Computed values

Cu$_{10}$AlPt (P$\bar{6}$2m, no. 189), constrained to the Cu$_{10}$AlIn lattice by r2SCAN meta-GGA (remark: doubtful) -> refractive index at 589 nm 1.719
Mg$_2$MnCl$_6$ (C2/m, no. 12), collinear AFM, moments changing sign from one (010) plane to the next by B3PW91 -> largest spin moment on one atom 4.550 μB
CoPdAuAgSn$_4$ (Cm, no. 8) by DFT (PBEsol) -> density 9.825 g/cm³, mean distance to the nearest neighbour 2.630 Å, lattice constant a 12.93 Å, lattice constant b 4.122 Å, lattice constant c 7.180 Å, β of the conventional cell 123.4 °
Ti2CdI4 (C2/m), +1.6% biaxial strain in the (001) plane, other dimensions held by r2SCAN meta-GGA -> mean distance to the nearest neighbour 2.942 Å, shortest distance from Cd to its first shell of neighbours 3.794 Å, longest distance from Cd to its first shell of neighbours 4.164 Å
Y$_4$CuZn (P4/mmm, no. 123) by AM05 -> density of states within about 0.2 eV of the Fermi level 1.286 states/eV per atom
B1 YN, +3.38% [001]/[110] shear strain by WC -> energy relative to the unstrained cell 6.583 meV/atom, shear stress 4.333 GPa
Al$_2$Zr$_2$TeSe (P4mm, no. 99) by PET-OMat-S (machine-learned potential) (remark: without LO-TO splitting) -> highest zone-center phonon frequency 337 cm-1
Rh$_4$Co$_2$In$_2$BC (I4/mmm, no. 139) by HSE06 hybrid DFT -> theoretical band gap 0.0 eV
B$_2$Sc$_3$N$_4$P (I$\bar{4}$m2, no. 119) by PET-OMAD-S (machine-learned potential) -> volume 12 Å³/atom
W$_4$MoGe$_3$ (I4/mcm, no. 140) by optPBE-vdW -> formation energy 0.2 eV/atom
NbRuMo$_6$ (P4/mmm, no. 123) by r2SCAN meta-GGA -> density 10.17 g/cm³, mean distance to the nearest neighbour 2.732 Å, lattice constant a 4.464 Å, lattice constant c 6.305 Å, mean distance from the Ru site to its 8 nearest neighbours 2.733 Å
BaAuSn (Pmmm, no. 47) by DFT (PBEsol) -> theoretical band gap 0.0 eV
Hg$_4$Ag (I4/m, no. 87) by SCAN -> theoretical band gap 0.0 eV
Pt$_6$Ag$_2$Zn (Fmmm, no. 69), (001) plane strained biaxially by +1.2% by HISS -> theoretical band gap 0.0 eV
monoclinic Cu$_2$SiS$_3$ by DFT (PBEsol) -> hole mass (harmonic mean over directions) 0.528 m_e
NbMoSe$_4$ (P$\bar{3}$m1, no. 164) by GFN1-xTB (tight binding) (remark: doubtful: it relaxed to a cell whose proportions differ from the given one's by over 8%) -> density of states within about 0.4 eV of the Fermi level 0.557 states/eV per atom